Calculated properties

Q: What does r²SCAN give for an O atom (bonded to 3 In and 1 Zn; 3.17 Å from the defect) at interstitial H (charge +1; as a hydroxyl; nearest metals Zn at 2.5 Å, Ga at 2.6 Å, Zn at 2.6 Å, In at 2.6 Å and In at 2.8 Å) in a-InGaZnO4 (low density, 4.75 g/cc) (remark: such values missed their lab check; a learned potential made the glass)?
A: The C_Q(¹⁷O) is -0.89 MHz and the η (EFG) is 0.60.